Calculated properties

Within DFT-PBEsol, the band of the torsion of OH bonded to Si (one mode per cell) at the reacting site before the step O-HfCl3* + tBuOH → O-HfCl2(OtBu)* + HCl (earlier: HfCl4 binds at O-H and loses Cl as HCl) on hydroxylated α-cristobalite SiO2(101) (single silanols, 4.9 OH/nm²) (cell area 1.6 nm²) (remark: such values missed their lab check in r2SCAN+rVV10) is found to have a wave number (harmonic) of 529 cm⁻¹.
The band of the rock of CH3 bonded to N (mixed with the rock of CH3 bonded to C; the lower in wavenumber of 2 such; 6 modes per cell) at the reacting site after the step N-H* + Hf(NEtMe)4 → N-Hf(NEtMe)3* + HNEtMe on Si(100)-(2×1) surface made up of H–Si–Si–NH2 dimers with all NH2 groups on one side of the row (cell area 1.2 nm²) was studied in r2SCAN+rVV10 (remark: the product may have lower forms), where its harmonic vibrational frequency (intensity-weighted average) equals 1112 cm⁻¹ and its harmonic frequency with H replaced by D equals 880 cm⁻¹.